[DFT-HSE06] ceria (cerium(IV) oxide), H dopant on an O site (H_O) (remark: this charge state isn't settled): nearest-neighbour H–O distance, charge state +3 = 0.97 Å, off-centre displacement of the H atom at charge +3 = 1.95 Å, nearest-neighbour H–Ce distance, charge state +1 = 2.43 Å, off-centre displacement of the H atom at charge +1 = 0.00 Å, nearest-neighbour H–Ce distance, charge state 0 = 2.41 Å, off-centre displacement of the H atom at charge 0 = 0.08 Å
[DFT-HSE06] ordered Hf0.5Zr0.5O2 [P-1, No. 2], H at an interstitial site (H_i), an ordered alloy: nearest-neighbour H–O distance, charge state +1 = 0.98 Å, nearest-neighbour H–Hf distance, charge state -1 = 2.01 Å
[DFT-HSE06] ZrO2 [Pca21], interstitial H: nearest-neighbour H–O distance, charge state +1 = 0.97 Å, nearest-neighbour H–Zr distance, charge state -1 = 1.97 Å
[DFT-r2SCAN] tetragonal PbTiO3 [P4mm], interstitial H: nearest-neighbour H–O distance, charge state +1 = 0.98 Å, nearest-neighbour H–Ti distance, charge state -1 = 1.67 Å